DFT results

Formula & System & Functional & d$_{min}$(N_ads-Ir_surf) [angstrom] & Smallest H-acceptor separation among adsorbate-donated N-H···O hydrogen bonds [angstrom] & Maximum change in N–H bond length upon adsorption [angstrom] & Maximum adsorption-induced N–N bond length change [angstrom] \\
\hline
N$_{2}$H$_{4}$ on p(2×2)-O/Ir(111), 0.25 ML O in fcc hollows & molecularly adsorbed at 0.98 per nm² & r²SCAN+rVV10 & 2.13 & 2.08 & 0.009 & 0.005 \\